Simulation summary

r2SCAN+SOC predicts that ordered Ti3Ge0.5Si0.5 (space group No. 187) has a volume per atom of 16 A^3/atom.
PET-MAD-S 1.6 (machine-learned potential) gives InTi2Hf3 (space group No. 65) (6 GPa) a volume per atom of 19 A^3/atom.
N12 predicts that InRu2Zr (space group No. 65) has a volume per atom of 17 A^3/atom.
r²SCAN gives ZnFeRuTa (space group No. 44) (remark: doubtful) a volume per atom of 14 A^3/atom.
MS0 predicts that Hf4CO (space group No. 10) has a volume per atom of 16 A^3/atom.
HSE gives Nb3TiTa2 (space group No. 166) a volume per atom of 18 A^3/atom.
MACE-MPA-0 (machine-learned potential) predicts that AlIn2NSb2 (space group No. 119) has a volume per atom of 26 A^3/atom.
GGA-PBEsol predicts that Cd2SrRb2S4 (space group No. 12) ((001) plane strained biaxially by +1%) has a volume per atom of 28 A^3/atom.